Calculations on SrCaTi₂SnO₈ (Cm, monoclinic) with DFT-HSE06 (remark: without LO-TO splitting) yield an ω_max(Γ) of 695 cm-1. Calculations on Pt3In4 (Cmmm) with LDA (VWN) yield an electronic density of states near the Fermi level (within about 0.2 eV) of 0.281 states/eV per atom. With DFT-r2SCAN, we obtain for cubic KTaO₃ (+3.6% shear strain between [001] and [110]) a mean distance to the closest neighbouring atom of 2.153 Å, a minimum first-shell distance around O of 1.995 Å and a longest O–neighbour distance in the first coordination sphere of 1.995 Å. With r2SCAN+rVV10, we obtain for B₄P₃N (Imm2, orthorhombic) (+1% biaxial strain in the (010) plane) a frequency of the lowest Γ-point optical mode (negative values denote imaginary frequencies) of 63.32 cm-1.